Computed values

compound; symmetry; case; functional; result
Au2Zn; P-3m1, No. 164; (10-10) facet; DFT (r2SCAN); work function φ 4.58 eV
Na2Tl5Ag3Mg2Hg2S14; C222, No. 21; (100) facet; DFT (r2SCAN); E_vac − E_VBM 5.03 eV
LiB26N26; P-1, No. 2; -; hybrid DFT (HSE06); calculated energy band gap 1.42 eV
Er3CoI3; P21/m; (10-1) surface, no spin; r²SCAN+rVV10; work function φ 3.76 eV
Gd3GeO5N; Cmc2_1, No. 36; -; DFT (r2SCAN); volume 14.0 Å^3/atom
ZrP2; Pnma, No. 62; (001) facet; DFT (r2SCAN); surface energy per unit area 1.36 J m-2
Cu28SiO4; P-43m; -; DFT (r2SCAN); "modulus of rigidity 46 GPa; Young modulus 124 GPa"
LaPt3P; P4/nmm, No. 129; -; DFT (r2SCAN); "mass density 13.58 g cm⁻³; signed distance to the hull of all other phases (positive above) -9 meV/atom; cohesion energy 6.02 eV per atom; D(E_F) 0.37 per eV per atom"
Rb2Cu2TeS; Pmmn, No. 59; -; hybrid DFT (HSE06); calculated energy band gap 2.55 eV
BaSr8CaBe4Ti2N12; P4/nmm, No. 129; -; DFT (r2SCAN); E_f -1.15 eV per atom
MgRuSi; P4/nmm, No. 129; -; DFT (LDA); "modulus of rigidity 55 GPa; Young modulus 144 GPa"
GeAs2O7; C2, No. 5; -; G0W0@r²SCAN (with r²SCAN's spin-orbit coupling added); "calculated spin-orbit-corrected G0W0 minimum direct gap 5.55 eV; smallest vertical gap minus band gap by single-shot GW including spin-orbit effects 0.00 eV"
In2GaAlN4; R3m, No. 160; -; r²SCAN+rVV10; magnetic moment per atom 0.00 μB/atom
Zn18NiS18; P3m1, No. 156; -; hybrid DFT (HSE06); volume 19.6 Å^3/atom
KMnS2; P-1, No. 2; -; DFT (r2SCAN); "modulus of rigidity 13 GPa; Young modulus 35 GPa"
Fe9O10; P-1, No. 2; (10-3) facet; r²SCAN+U; adsorption energy of atomic hydrogen on a surface anion -0.63 eV